First-principles data

B2GP-PLYP-D3(BJ)//ωB97X-D3(BJ) gives the gas-phase ion-pair formation e⁻ + n-C3F7OCH3 → CH3OCFCF2CF3⁺ + F⁻ + e⁻ (parent molecule: heptafluoropropyl methyl ether) (remark: not checked against measurements) a thermochemical threshold energy at 0 K of 9.11 eV.
optB86b-vdW on r2SCAN geometries gives Cu migration by the vacancy mechanism in Ti2CN in I41/amd (an ordered alloy, on Ti's site, paired with a vacancy of Ti) (remark: the same calculation in r2SCAN missed its lab check; diffusion in real samples may be far faster) an activation energy of diffusion with equilibrium vacancies (against bulk Ti) of 9.27 eV.
optB88-vdW//rev-vdW-DF2 predicts that Hf(N(CH₃)₂)* → Hf* + N(CH₃)₂* on Hf/N-terminated HfN(100) (remark: this method puts whole depositions too far uphill; the program warned about an electronic state) has a reaction energy (each species adsorbed separately) of 0.85 eV.
PBE0-D3(BJ)/SMD//B3LYP-D4 predicts that the aqueous cleavage of the Ge-O bond of GeH(GeH3)2-OH (a cluster model of germanium) by H3PO4 (3 further explicit waters, etchant at 1 mol/L, associative path) (remark: this method missed its lab check) has a Gibbs energy of the reactant complex relative to the separated reactants (25 °C) of 8.0 kJ/mol, a Gibbs energy of the intermediate relative to the separated reactants (adduct, 25 °C) of 11.1 kJ/mol and a Gibbs energy of the product complex relative to the separated reactants (25 °C) of -11.9 kJ/mol.
RPBE//rev-vdW-DF2 predicts that the CH₃ adsorbate on W(110) (remark: the same calculation in rev-vdW-DF2 missed its lab check on binding energies) has a harmonic free energy of adsorption at 10 Pa (200 °C) of -0.86 eV, a harmonic free energy of adsorption at 10 Pa (300 °C) of -0.61 eV and a harmonic free energy of adsorption at 10 Pa (400 °C) of -0.36 eV.
r2SCAN gives a free-standing [111] NW (diameter 0.57 nm) of ruthenium monoaluminide in Pm3̄m, No. 221 (10 atoms per unit cell, composition Al₅Ru₅) (remark: not checked against measurements; magnetic here, unlike the bulk, perhaps spuriously) an excess energy over the bulk crystal (0 K) of 1.624 eV/atom and an excess energy per nominal surface area (0 K) of 2.80 J/m².
detailed balance with unit sticking on r2SCAN+rVV10//rev-vdW-DF2 gives CH₃NCH₂ adsorbate on Ni-terminated δ-Ni₂Si(100) (lattice axes b < a < c) (remark: the same calculation in rev-vdW-DF2 missed its lab check on binding energies) a log10 of the desorption rate constant in s⁻¹ (200 °C) of -0.2, a log10 of the desorption rate constant in s⁻¹ (300 °C) of 2.6 and a log10 of the desorption rate constant in s⁻¹ (400 °C) of 4.6.
LAK gives SrPdGa₃ in Cmcm, No. 63 (after r2SCAN structural relaxation, unit cell with c < a < b) a ballistic conductance per area (across the (111) plane) of 0.353 ×10¹⁵ S/m².